Computed values

transition-state theory on HSE06-D3(BJ)//r²SCAN+rVV10 gives the reaction ZnEt2 → ZnEt* + Et* (ZnEt2 = diethylzinc) on amorphous HfO₂ surface bearing 6.7 OH groups per nm² (10 Pa gas pressure, 1.19 nm² cell) (remark: r2SCAN+rVV10 missed its lab check on sticking probabilities; one patch of a glass that a learned potential made; the product can fall back, so it assumes a further step that takes 1 s; with estimated vibrations) a lg(r_net / s⁻¹) per site, competing pathways excluded, T = 150 °C of -4.9, a lg(r_net / s⁻¹) per site, competing pathways excluded, T = 250 °C of -6.5, a lg(r_net / s⁻¹) per site, competing pathways excluded, T = 350 °C of -7.7 and a lg(r_net / s⁻¹) per site, competing pathways excluded, T = 450 °C of -8.6.
r²SCAN+rVV10 predicts that the reaction [C4H9S]* + Al(iBu)3 → iBu* + [C4H9S]Al(iBu)2 (Al(iBu)3 = triisobutylaluminium) at a full inhibitor layer of butanethiol (bound by BuSH → C4H9S* + ½ H2; 5.7 per nm²) on bare Ru(0001) (1.57 nm² cell) (remark: not checked against measurements; a surface atom is drawn up, over an unknown barrier; an inhibitor lifts off the surface, over an unknown barrier; from a constrained structure, not a true saddle) has a TS energy relative to separated reactants of 4.68 eV and an Ea from the adsorbed state of 5.38 eV.
transition-state theory on r²SCAN+rVV10 gives the reaction O-[C3H9Si]* + AlH3(NMe3) → O-AlH2(NMe3)* + [C3H9Si]H (AlH3(NMe3) = trihydrido(trimethylamine)aluminium) at a full inhibitor layer of (dimethylamino)trimethylsilane (bound by SiMe3(NMe2) + H* → SiC3H9* + C2H7N; 2.8 per nm²) on amorphous SiO2 with 4.1 OH per nm² (1.45 nm² cell, gas at 10 Pa) (remark: not checked against measurements; one patch of a glass that a learned potential made; the slab has a lower form; with estimated vibrations) a lg(r_net / s⁻¹) per site, competing pathways excluded, T = 150 °C of -8.4, a lg(r_net / s⁻¹) per site, competing pathways excluded, T = 250 °C of -7.0 and a lg(r_net / s⁻¹) per site, competing pathways excluded, T = 350 °C of -6.0.
HSE06-D3(BJ)//r²SCAN+rVV10 predicts that the reaction O-H* + Ru(tmm)(CO)3 → O-Ru(CO)3(tmm·H)* (Ru(tmm)(CO)3 = tricarbonyl(trimethylenemethane)ruthenium) at a full inhibitor layer of 3-hexyne (bound by hexyne + H* → C6H11*; 2.7 per nm²), less one molecule per cell, on native oxide of tungsten, modeled as amorphous WO₃ with 4.1 OH per nm² (slab cell with a surface area of 1.46 nm²) (remark: not checked against measurements; one patch of a glass that a learned potential made) has a TS energy relative to separated reactants of 0.53 eV, an Ea from the adsorbed state of 1.27 eV, a shift of the transition-state energy by the inhibitor, inhibited less uninhibited surface, each at its best site of 0.35 eV and an energy of the adsorbed products relative to the separated reactants of -0.13 eV.